rev-vdW-DF2 predicts that a 5-layer stack of WS2 in AbA BcB AbA BaB CbC stacking (stacking listed bottom to top, anions in uppercase) (remark: not checked against measurements) has a VBM relative to the vacuum level above of -5.282 eV and a CBM energy referenced to the top-surface vacuum level of -4.219 eV.
transition-state theory on rev-vdW-DF2//r2SCAN+rVV10 predicts that tetrakis(dimethylamido)hafnium adsorbed on a full inhibitor layer of butanal (bound by butanal + H* → C4H9O*; 3.0 per nm²), less one molecule per cell, on hydroxylated monoclinic ZrO2 (-111) surface with a bridging OH density of 4.5 nm⁻² (1.33 nm² slab cell, gas phase at 10 Pa) (remark: not checked against measurements; with estimated vibrations) has a log10(θ) at adsorption-desorption equilibrium for the intact molecule, 250 °C, reactions ignored of -7.4.
r2SCAN gives polar orthorhombic Hf0.5Zr0.5O2 (space group 29) with cation-site Sc at 6.25% and compensating O vacancies on 1.56% of the O sublattice ((111) epitaxial film, biaxial strain of -3%, alloy modelled by one Hf15Zr15Sc2O63 SQS, spatially uniform switching where the spacer layers turn polar and the polar layers turn into spacers) (remark: the same calculation in r2SCAN+rVV10 missed its lab check; real films switch at far lower fields) an intrinsic coercive field from the maximum slope of the switching path, forward of 9.5 MV/cm and an Ec,int from the path's maximum slope, backward direction of 7.1 MV/cm.
r2SCAN+rVV10 gives the reaction Si-O + HF → Si-F + H-O of one molecule with one Si-O bond in non-crystalline Zn2SiO4 (at one 1.64 Å bond picked for a low transition state, with the attacked Si bonded to 4 O, and the leaving O to 1 Si and 2 Zn at angles of 108° and 125° to the bond, at the transition state) (remark: a learned potential made the glass; other bonds change too; a higher saddle may lie on the way) a net Bader charge of the silicon atom under attack of 3.23 e, a Bader charge on the leaving O atom of -1.40 e, a Bader charge on the F atom of the molecule of -0.84 e and an AIM charge on the hydrogen atom being transferred of 0.66 e.
rev-vdW-DF2 gives the reaction of adsorbed RhCl(PF3)2 with adsorbed BH2 to form adsorbed Rh(PF3)2 and BH2Cl on Rh(211) (remark: this method puts whole depositions too far uphill; a bond is so stretched that an adsorbate may be little more than its pieces) a ΔE_rxn (species adsorbed separately) of 0.12 eV.
r2SCAN+rVV10 gives the reaction HfCl4 → HfCl3* + Cl* (dissociative adsorption) on bare InAs(110) (1.57 nm² cell) (remark: not checked against measurements) an adsorption energy before reaction (negative if bound) of -1.24 eV and a reaction energy ΔE, separated reactants → product of -0.82 eV.
r2SCAN-D4/SMD//B3LYP-D4 gives the aqueous cleavage of the Si-O bond of Si(OSiH3)(OH)2-OSiH3 (a cluster model of SiO2) by acid hydrolysis with H3O⁺ (3 further explicit waters, etchant at 1 mol/L, associative path) (remark: this method missed its lab check; probably too high, as the hydronium must stay beside the bond) a ΔG‡ at 25 °C (maximum rise in G from the reactants or any prior minimum) of 82.5 kJ mol⁻¹ and a log10 of the pseudo-first-order Eyring rate constant per bond in s⁻¹ at 25 °C and 1 mol/L etchant of -1.7.
r2SCAN + T-matrix and Boltzmann transport gives an interstitial Cr atom in c-boron monophosphide (neutral defects at 1e20 cm⁻³) (remark: this method missed its lab check) an avg. phonon-defect scattering rate (ΔIFC only, f = 1.5 THz) of 0.030 ns⁻¹, an avg. phonon-defect scattering rate (ΔIFC only, f = 2 THz) of 0.099 ns⁻¹, an avg. phonon-defect scattering rate (ΔIFC only, f = 3 THz) of 0.58 ns⁻¹, an avg. phonon-defect scattering rate (ΔIFC only, f = 4 THz) of 2.3 ns⁻¹, an avg. phonon-defect scattering rate (ΔIFC only, f = 6 THz) of 50 ns⁻¹ and an avg. phonon-defect scattering rate (ΔIFC only, f = 8 THz) of 180 ns⁻¹.
a collision-limit estimate on PBE0-D3(BJ) predicts that the gas-phase reaction GaMe(OH)2 → Ga(OH)2 + Me (remark: not checked against measurements) has an upper limit of log10 k∞ (k∞ in s⁻¹) at 200 °C of -16.3, an upper limit of log10 k∞ (k∞ in s⁻¹) at 300 °C of -10.3 and an upper limit of log10 k∞ (k∞ in s⁻¹) at 400 °C of -6.2.
B3LYP-D4/C-PCM with no outer waters gives [MoOF(OH)2(H2O)2] in water (distorted octahedral geometry, doublet spin state) an internuclear distance of the Mo–F bond of 1.970 Å, a Mo–O(oxo) bond distance of 1.686 Å, a shortest molybdenum–hydroxide bond length of 1.930 Å, a largest Mo–O(hydroxido) bond distance of 1.943 Å, a shortest molybdenum–water bond length of 2.208 Å and a longest Mo–water bond distance of 2.416 Å.
PBEsol predicts that wurtzite GaN with Gd on 33.3% of the cation sites (stress-free, one quasi-random Ga32Gd16N48 cell) (remark: not checked against measurements) has a piezoelectrically stiffened longitudinal sound velocity along the c axis of 5.72 km s⁻¹.
transition-state theory on r2SCAN+rVV10 gives the reaction TaCl5 → TaCl4* + Cl* on clean (110) facet of W (1.13 nm² slab cell, gas phase at 10 Pa) (remark: this method missed its lab check on sticking probabilities; an upper limit; no saddle was found) a common logarithm of the net per-site reaction rate in s⁻¹ at 150 °C, competition from other reactions ignored of 4.1, a common logarithm of the net per-site reaction rate in s⁻¹ at 250 °C, competition from other reactions ignored of 4.1, a common logarithm of the net per-site reaction rate in s⁻¹ at 350 °C, competition from other reactions ignored of 4.0 and a common logarithm of the net per-site reaction rate in s⁻¹ at 450 °C, competition from other reactions ignored of 4.0.
LAK on r2SCAN geometries predicts that an O atom (bonded to 1 In, 1 Ga and 1 Zn; 3.21 Å from the defect) at interstitial H (charge -1; as H on metal; nearest metals In at 1.9 Å, In at 2.0 Å, Ga at 3.2 Å, Ga at 3.3 Å and Ga at 3.4 Å) in amorphous InGaZnO4 (remark: such values missed their lab check; a learned potential made the glass; usually not the lowest form at this charge; includes a lasting rearrangement of the glass) has a ¹⁷O quadrupole coupling constant (C_Q) of 4.81 MHz.
r2SCAN-D4//ωB97X-D3(BJ) predicts that gaseous ScCp2 (name: bis(cyclopentadienyl)scandium) (remark: not checked against measurements; a ground state's spin is unsure; more diffuse functions might bind the anion more; the ion is at best metastable) has an adiabatic electron affinity of 0.22 eV and an anion vertical detachment energy of 0.32 eV.
DD-r2SCAN predicts that a pair made of an interstitial F atom and Ti at the Hf position in m-hafnium dioxide (ground-state configuration in each charge state) (remark: the pair may not be bound; the supercell may bias an open shell's anisotropy; not checked against measurements) has a P_min (q = -3, EF at VBM), lowest principal value of the elastic dipole tensor Pij (P > 0 for expansion) of 2.5 eV, an elastic dipole tensor, middle principal component, q = -3, EF at VBM, positive if the defect expands the lattice of 10.6 eV and a maximum eigenvalue of the elastic dipole tensor Pij for q = -3 and EF = E_VBM (positive = expansive) of 16.8 eV.
r2SCAN+rVV10 predicts that the etch step (*O)SiF3 + CH2F2(g) → *OCH2F + SiF4(g) (CH2F2 breaking the last Si-O back bond; once the site has reacted with 2 HF) on amorphous SiO2 with a surface OH density of 4.1 nm⁻² (initial d(Si-F) = 1.56, 1.57, 1.57 Å and d(Si-O) = 1.60 Å at the reacting Si, 1.60 Å bond broken, cell area 1.45 nm²) (remark: one patch of a glass that a learned potential made; one site of one small amorphous model; the surface is metastable, as it has a lower form) has a Si-F distance at the transition state (a bond that the reaction forms) of 1.68 Å, a O-C distance at the transition state (a bond that the reaction forms) of 2.38 Å, a scissile F–C bond length in the transition structure of 2.37 Å, a scissile Si–O bond length in the transition structure of 1.67 Å and a ν_imag(TS) (lower bound) of 200 1/cm.
ωB97X-D3(BJ) gives gaseous IrCl2⁺ (quintet, cation of: iridium dichloride) a r(Ir-Cl) (center to ligand) of 2.158 Å and a Cl–Ir–Cl angle of 180 deg.
PBEsol predicts that wurtzite Al0.75Sc0.25N containing 16.7 at.% yttrium relative to total cations ((0001) thin film under +2% biaxial strain, one quasirandom Al28Sc12Y8N48 supercell) (remark: the same calculation in r2SCAN+rVV10 missed its lab check) has a thickness-mode electromechanical coupling coefficient kt² of 34.1 %.
RPBE ΔSCF on r2SCAN+rVV10 geometries predicts that a Cl atom (bonded to Si, and to Ru of the surface; one of 2 alike) of intact adsorbed SiH2Cl2 on bare RuAl(110) (coverage 1.00 per nm²) (remark: not checked against measurements; at best metastable, as a reacted form is lower) has a Cl 2p3/2 BE shift (after adding the work function of the surface without adsorbates, reference: Cl attached to Si in SiH2Cl2 vapor) of -1.24 eV.
rev-vdW-DF2//r2SCAN+rVV10 gives an inhibitor layer of 1-hexyne (bound by BuCCH → C6H9* + ½ H2) on pristine (100) surface of TiN (in-plane cell area 1.78 nm²) (remark: r2SCAN+rVV10 missed its lab check on layers' densities and losses; its electronic state is in doubt) a reaction energy per newly adsorbed molecule as the surface density rises from 3.9 to 4.5 molecules/nm² of 0.00 eV and a reaction energy per newly adsorbed molecule as the surface density rises from 4.5 to 5 molecules/nm² of -0.40 eV.
r2SCAN predicts that a pair made of O at the N position and C at the Si position in beta-trisilicon tetranitride (charge 0, Cs symmetry, atom: the defect's C, with 3 N as neighbours) has a largest principal self-force constant with all other atoms frozen of 42.2 eV/Å², an intermediate principal value of the onsite force-constant tensor Φii (all other atoms clamped) of 34.3 eV/Å² and an on-site force constant along the softest direction (all other atoms fixed) of 6.70 eV/Å².
r2SCAN+rVV10 predicts that Ir(111) with Co in a quarter of its top layer (remark: the added element's arrangement is assumed) has a work function φ of 5.46 eV.
r2SCAN gives an hcp Ti(0001) interlayer of 2 atomic planes between fcc Rh(111) leads (lowest layer named first, shared in-plane supercell holding 16:13:16 surface cells, peak strain 1%, angle between close-packed rows across the lower interface 14°, across the upper 14°, metal on the two sides in twinned orientations) (remark: this method missed its lab check; an idealized interface; a lower structure may exist) a Wad (Ti/upper Rh) of 5.36 J/m2.
r2SCAN+rVV10 predicts that MgO with the sodium chloride structure (R-3m phase, (111) film, biaxial strain of -1%) (remark: not checked against measurements) has an O contribution to the valence band maximum of 0.98, a normalised weight w_O at the conduction band edge of 0.51 and a normalised weight w_Mg at the conduction band edge of 0.49.